BO<sub>4</sub>P (P-43n) was studied in DD-RSH-CAM, where its calculated DD-RSH-CAM direct–fundamental gap difference E<sub>g</sub>,dir − E<sub>g</sub> equals 0.00 eV.
Within DD-RSH-CAM with spin-orbit coupling, Ba<sub>2</sub>BiLaO<sub>6</sub> (Fm-3m) is found to have a calculated DD-RSH-CAM direct–fundamental gap difference E<sub>g</sub>,dir − E<sub>g</sub> of 0.55 eV.
Within DD-RSH-CAM with spin-orbit coupling, CsPbBr3 (Cmcm) is found to have a calculated DD-RSH-CAM direct–fundamental gap difference E<sub>g</sub>,dir − E<sub>g</sub> of 0.12 eV.
H<sub>2</sub>O<sub>2</sub>Pb (Fdd2) was studied in DD-RSH-CAM with spin-orbit coupling, where its calculated DD-RSH-CAM direct–fundamental gap difference E<sub>g</sub>,dir − E<sub>g</sub> equals 0.01 eV.
KPbF3 (R3c) was studied in DD-RSH-CAM with spin-orbit coupling, where its calculated DD-RSH-CAM direct–fundamental gap difference E<sub>g</sub>,dir − E<sub>g</sub> equals 0.09 eV.
Sr2H3(NH2) (Imm2) was studied in DD-RSH-CAM with spin-orbit coupling, where its calculated DD-RSH-CAM direct–fundamental gap difference E<sub>g</sub>,dir − E<sub>g</sub> equals 0.00 eV.
Within DD-RSH-CAM with spin-orbit coupling, Se<sub>4</sub>SrY<sub>2</sub> (C2/m) is found to have a calculated DD-RSH-CAM direct–fundamental gap difference E<sub>g</sub>,dir − E<sub>g</sub> of 0.21 eV.
Within DD-RSH-CAM with spin-orbit coupling, AgGaS<sub>4</sub>Si (I-4) is found to have a calculated DD-RSH-CAM direct–fundamental gap difference E<sub>g</sub>,dir − E<sub>g</sub> of 0.30 eV.
Within DD-RSH-CAM with spin-orbit coupling, cubic In<sub>2</sub>S<sub>4</sub>Zn (Fd-3m) is found to have a calculated DD-RSH-CAM direct–fundamental gap difference E<sub>g</sub>,dir − E<sub>g</sub> of 0.07 eV.
Within DD-RSH-CAM with spin-orbit coupling, F<sub>7</sub>Pb<sub>2</sub>Y (C2/c) is found to have a calculated DD-RSH-CAM direct–fundamental gap difference E<sub>g</sub>,dir − E<sub>g</sub> of 0.07 eV.
Within DD-RSH-CAM with spin-orbit coupling, BrCl<sub>2</sub>O<sub>3</sub>Y<sub>3</sub> (Cmme) is found to have a calculated DD-RSH-CAM direct–fundamental gap difference E<sub>g</sub>,dir − E<sub>g</sub> of 0.00 eV.
Ba<sub>2</sub>ClP (R-3m) was studied in DD-RSH-CAM with spin-orbit coupling, where its calculated DD-RSH-CAM direct–fundamental gap difference E<sub>g</sub>,dir − E<sub>g</sub> equals 0.00 eV.
La<sub>2</sub>O<sub>8</sub>SbTa (P2) was studied in DD-RSH-CAM with spin-orbit coupling, where its calculated DD-RSH-CAM direct–fundamental gap difference E<sub>g</sub>,dir − E<sub>g</sub> equals 0.00 eV.
Within DD-RSH-CAM with spin-orbit coupling, AlRbS<sub>4</sub>Si (I-4) is found to have a calculated DD-RSH-CAM direct–fundamental gap difference E<sub>g</sub>,dir − E<sub>g</sub> of 0.15 eV.
BiCl<sub>2</sub>S<sub>2</sub>Sb (Pmc2<sub>1</sub>) was studied in DD-RSH-CAM with spin-orbit coupling, where its calculated DD-RSH-CAM direct–fundamental gap difference E<sub>g</sub>,dir − E<sub>g</sub> equals 0.00 eV.
Within DD-RSH-CAM with spin-orbit coupling, IO<sub>2</sub>PbSb (Cmcm) is found to have a calculated DD-RSH-CAM direct–fundamental gap difference E<sub>g</sub>,dir − E<sub>g</sub> of 0.31 eV.
perovskite H<sub>3</sub>MgNa was studied in DD-RSH-CAM, where its calculated DD-RSH-CAM direct–fundamental gap difference E<sub>g</sub>,dir − E<sub>g</sub> equals 0.00 eV.
GaLiS<sub>2</sub> (I-42d) was studied in DD-RSH-CAM with spin-orbit coupling, where its calculated DD-RSH-CAM direct–fundamental gap difference E<sub>g</sub>,dir − E<sub>g</sub> equals 0.00 eV.
Ag<sub>2</sub>S<sub>4</sub>SiSr (I-42m) was studied in DD-RSH-CAM with spin-orbit coupling, where its calculated DD-RSH-CAM direct–fundamental gap difference E<sub>g</sub>,dir − E<sub>g</sub> equals 0.66 eV.
Ag<sub>2</sub>F<sub>3</sub>Na (R-3m) was studied in DD-RSH-CAM with spin-orbit coupling, where its calculated DD-RSH-CAM direct–fundamental gap difference E<sub>g</sub>,dir − E<sub>g</sub> equals 0.44 eV.
Within DD-RSH-CAM with spin-orbit coupling, Li<sub>3</sub>LuO<sub>3</sub> (Pm-3m) is found to have a calculated DD-RSH-CAM direct–fundamental gap difference E<sub>g</sub>,dir − E<sub>g</sub> of 0.15 eV.
CuK<sub>2</sub>P (Cmcm) was studied in DD-RSH-CAM with spin-orbit coupling, where its calculated DD-RSH-CAM direct–fundamental gap difference E<sub>g</sub>,dir − E<sub>g</sub> equals 0.14 eV.
Within DD-RSH-CAM with spin-orbit coupling, BrF<sub>6</sub>K (F-43m) is found to have a calculated DD-RSH-CAM direct–fundamental gap difference E<sub>g</sub>,dir − E<sub>g</sub> of 0.09 eV.
CsCl-type IRb (Pm-3m) was studied in DD-RSH-CAM with spin-orbit coupling, where its calculated DD-RSH-CAM direct–fundamental gap difference E<sub>g</sub>,dir − E<sub>g</sub> equals 0.00 eV.